{"compound": "bare Ru(0001)", "system": "C atom (bonded to 2 H and 2 C; one of 2 alike) of intact adsorbed (benzene)(1,3-cyclohexadiene)ruthenium, coverage 0.99 per nm²", "method": "r²SCAN+rVV10", "remark": "partly dissociated, with a bond stretched by over 18%", "height h above the top non-H atom of the adsorbate-free slab [angstrom]": 5.0}
{"compound": "hydroxylated monoclinic HfO2(-111), with 2.3 terminal OH and 2.3 bridging OH per nm²", "system": "Zr atom (in C7H12NOZr; bonded to O, N and 5 C, and to 2 O of the surface) of the adsorbed product of the step O-Zr(C5H5)(NMe2)2* + H2O → O-Zr(C5H5)(NMe2)(OH)* + HNMe2 (earlier: ZrCp(NMe2)3 binds at O-H and loses NMe2 as HNMe2), coverage 0.76 per nm²", "method": "r²SCAN+rVV10", "remark": "the product may have lower forms", "height h above the top non-H atom of the adsorbate-free slab [angstrom]": 0.9}
{"compound": "clean β-Si3N4(0001) slab", "system": "Si atom (bonded to 3 C and N; Si-C 1.86 to 1.88 Å, Si-N 1.88 Å) of intact adsorbed SiMe3(NHSiMe3), surface concentration Γ = 0.67 nm⁻²", "method": "r²SCAN+rVV10", "remark": "the surface is metastable, as it has a lower form; at best metastable, as a reacted form is lower", "height h above the top non-H atom of the adsorbate-free slab [angstrom]": 2.4}
{"compound": "uncovered, distorted (100) face of TaN in its cubic phase", "system": "O atom (bonded to C and Si, and to Ta of the surface; O-C 1.43 Å, O-Si 1.84 Å, O-surface Ta 2.21 Å; one of 2 alike) of intact adsorbed Si(OEt)4, surface concentration Γ = 0.65 nm⁻²", "method": "r²SCAN+rVV10", "remark": "the thin slab distorts; the surface is metastable, as it has a lower form", "height h above the top non-H atom of the adsorbate-free slab [angstrom]": 1.6}